Computed values

Formula, Symmetry, System, Method, Remark, Surface energy σ [J/m^2], observed
Ga2PSb (110), Pmn21, slab thickness = 10.7 Å, MACE-MPA-0 (machine-learned potential), -, 0.39, -
wurtzite zinc telluride (11-20), P63mc, slab thickness = 8.6 Å, PET-OMat-S+D3(BJ) (machine-learned potential), -, 0.41, "ZnTe (F-43m): surface energy 0.56 J/m² ((110) face, fracture energy, fracture experiments)"
gallium(III) oxide (Ga2O3), R-3, "(11-20) slab, slab thickness = 10.2 Å", PBE, -, 0.86, -
2H-gallium arsenide (11-20), -, slab thickness = 8.1 Å, PET-OMAD-S (machine-learned potential), -, 0.58, "GaAs (F-43m): surface energy 0.73 J/m² (single crystal, (110) face, indentation bend fracture)"
monoclinic zirconium dioxide (001), P21/c, slab thickness = 10.4 Å, SCAN, doubtful: it includes the strain energy of another functional's geometry, 1.59, "ZrO2 (monoclinic, P21/c): mean surface energy 3.4 J/m² (surface enthalpy, anhydrous surface, averaged over facets, calorimetry on nanoparticles)"
RuNi2Si6, Immm, "(001) surface, 11.6 Å film", r2SCAN, doubtful: it includes the strain energy of another functional's geometry, 1.80, -
α-quartz germania (0001), P3221, slab thickness = 9.5 Å, PBE+D3(BJ), doubtful: it includes the strain energy of another functional's geometry, 0.88, -
gallium aluminum phosphide GaAlP2, P3m1, "(11-20) slab, slab thickness = 3.8 Å", PET-MAD-S 1.6+D3(BJ) (machine-learned potential), -, 0.87, -